Calculated properties

r²SCAN+D3(BJ)-ATM predicts that Na₂AuPO₄ [I4̄2m] has a mean electronic relative permittivity of 3.385 and a long-wavelength refractive index (mean over directions) of 1.840.
r²SCAN+D3(BJ)-ATM gives foordite (SnNb₂O₆) (biaxial ε_∥ = -1.5%, (001) plane) a mean electronic relative permittivity of 6.298 and a long-wavelength refractive index (mean over directions) of 2.510.
r²SCAN+D3(BJ)-ATM gives Cd₂GeSe₄ [I4̄2m] (biaxial ε_∥ = +1.6%, (001) plane) a mean electronic relative permittivity of 6.103 and a long-wavelength refractive index (mean over directions) of 2.470.
r2SCAN gives CsKAuP [Ama2] (same cell size and shape as RbKAuP) (remark: doubtful) a mean electronic relative permittivity of 6.423 and a long-wavelength refractive index (mean over directions) of 2.534.
r2SCAN predicts that SbGaS₃ [R3c] (remark: doubtful) has a mean electronic relative permittivity of 10.81 and a long-wavelength refractive index (mean over directions) of 3.288.
PBEsol predicts that Zn₃SSeTe [Cm] (remark: doubtful) has a mean electronic relative permittivity of 7.642 and a long-wavelength refractive index (mean over directions) of 2.764.
r²SCAN+D3(BJ)-ATM predicts that MgBi2O6 [P-31m] (remark: doubtful) has a mean electronic relative permittivity of 4.990 and a long-wavelength refractive index (mean over directions) of 2.234.
N12 predicts that LiAuPbTe₂ [P2/c] (remark: doubtful) has a mean electronic relative permittivity of 12.05 and a long-wavelength refractive index (mean over directions) of 3.471.